First-principles data

Formula & Symmetry & Method & Result \\
\hline
Ga3 Ni1 Sr2 Zn4 & P$\bar{4}$m2, No. 115 & DFT-r2SCAN & quadrupole coupling size (Ni) 5.74 MHz; highest NQR line (Ni) 2.87 MHz \\
SrZnPoO5 & C2/c & DFT-r2SCAN & quadrupole coupling size (Zn) 8.47 MHz; highest NQR line (Zn) 2.52 MHz; field gradient Vzz (Po) 27.1 ×10²¹ V/m²; field gradient's asymmetry (Po) 0.40 \\
Mg1 Ni1 Sn3 & C2/m, No. 12 & DFT-r2SCAN & quadrupole coupling size (Ni) 3.19 MHz; highest NQR line (Ni) 1.60 MHz \\
Sc4GaAsSe2 & P2/m & DFT-r2SCAN & quadrupole coupling size (As) 8.38 MHz; highest NQR line (As) 4.20 MHz \\